Q: What does r2SCAN with semicore states give for an O atom (bonded to 2 In and 2 Zn at 2.05 to 2.13 Å) in amorphous InGaZnO₄ quenched at 270 K/ps (quenched structure 5, no defects) (remark: such values missed their lab check; a learned potential made the glass)?
A: The quadrupole coupling C_Q of ¹⁷O is 2.65 MHz.